DFT results

ZnAl2O4 spinel; DFT-r2SCAN; lattice contribution to the thermal conductivity at 300 K, maximized over direction (Boltzmann equation, r2SCAN functional) 29.18 W/mK; κ_L(isotopically pure)/κ_L(natural) − 1 (r2SCAN, 300 K) 2.92 %
Li4WO5 (I4); DFT-r2SCAN; lattice contribution to the thermal conductivity at 300 K, maximized over direction (Boltzmann equation, r2SCAN functional) 5.16 W/mK
Ag2O3 (Fdd2); DFT-r2SCAN; lattice contribution to the thermal conductivity at 300 K, maximized over direction (Boltzmann equation, r2SCAN functional) 33.57 W/mK
La3GaTe2 (C2/m), temperature: 300; DFT-r2SCAN (remark: without scattering by electrons; metallic, and in good metals electrons carry most of the heat; the lattice part leaves out scattering by electrons, so may be too high); lattice contribution to the thermal conductivity at 300 K, maximized over direction (Boltzmann equation, r2SCAN functional) 10.45 W/mK; average lattice thermal conductivity κ_L at 300 K without isotope scattering (Boltzmann transport equation, r2SCAN) 9.82 W/mK; lattice thermal conductivity along the a axis at 300 K from the Boltzmann transport equation with r2SCAN 10.31 W/mK; phonon thermal conductivity along b at 300 K from r²SCAN Boltzmann transport calculations 8.97 W/mK; κ_L,c(300 K) from DFT (r2SCAN) + phonon BTE 9.95 W/mK
SrTe2 (I4/mcm); DFT-r2SCAN; lattice contribution to the thermal conductivity at 300 K, maximized over direction (Boltzmann equation, r2SCAN functional) 1.78 W/mK
Li2ZnSnSe4 (I-4), temperature: 300; r²SCAN+rVV10; lattice contribution to the thermal conductivity at 300 K, maximized over direction (Boltzmann equation, r2SCAN functional) 8.06 W/mK; average lattice thermal conductivity κ_L at 300 K without isotope scattering (Boltzmann transport equation, r2SCAN) 7.02 W/mK; four-phonon contribution to the total scattering rate of heat-carrying phonons at 300 K (dispersion-corrected r2SCAN) 15.9 %; phonon mean free path at 50% cumulative lattice thermal conductivity at 300 K (BTE, r2SCAN) 109.3 nm; lattice thermal conductivity along the a axis at 300 K from the Boltzmann transport equation with r2SCAN 6.17 W/mK; phonon thermal conductivity along b at 300 K from r²SCAN Boltzmann transport calculations 6.17 W/mK
SrTiTeO6 (P312), temperature: 300; DFT-r2SCAN; lattice contribution to the thermal conductivity at 300 K, maximized over direction (Boltzmann equation, r2SCAN functional) 7.16 W/mK; average lattice thermal conductivity κ_L at 300 K without isotope scattering (Boltzmann transport equation, r2SCAN) 6.22 W/mK; four-phonon contribution to the total scattering rate of heat-carrying phonons at 300 K (BTE, r2SCAN) 5.0 %; phonon mean free path at 50% cumulative lattice thermal conductivity at 300 K (BTE, r2SCAN) 27.4 nm; lattice thermal conductivity along the a axis at 300 K from the Boltzmann transport equation with r2SCAN 7.16 W/mK; phonon thermal conductivity along b at 300 K from r²SCAN Boltzmann transport calculations 7.16 W/mK
Y3InO6 (Pnnm); DFT-r2SCAN; lattice contribution to the thermal conductivity at 300 K, maximized over direction (Boltzmann equation, r2SCAN functional) 7.23 W/mK
Sr3B2S6 (C2/c); DFT-r2SCAN; lattice contribution to the thermal conductivity at 300 K, maximized over direction (Boltzmann equation, r2SCAN functional) 1.99 W/mK
Ag2CdSiS4 (Pc), temperature: 300; DFT-r2SCAN; lattice contribution to the thermal conductivity at 300 K, maximized over direction (Boltzmann equation, r2SCAN functional) 0.56 W/mK; average lattice thermal conductivity κ_L at 300 K without isotope scattering (Boltzmann transport equation, r2SCAN) 0.51 W/mK; four-phonon contribution to the total scattering rate of heat-carrying phonons at 300 K (BTE, r2SCAN) 26.8 %; phonon mean free path at 50% cumulative lattice thermal conductivity at 300 K (BTE, r2SCAN) 20.5 nm; lattice thermal conductivity along the a axis at 300 K from the Boltzmann transport equation with r2SCAN 0.48 W/mK; phonon thermal conductivity along b at 300 K from r²SCAN Boltzmann transport calculations 0.48 W/mK
olivine-type Mg2SiSe4; r²SCAN+rVV10; lattice contribution to the thermal conductivity at 300 K, maximized over direction (Boltzmann equation, r2SCAN functional) 4.57 W/mK
In2Ti2O7 (C2/m); DFT-r2SCAN; lattice contribution to the thermal conductivity at 300 K, maximized over direction (Boltzmann equation, r2SCAN functional) 6.47 W/mK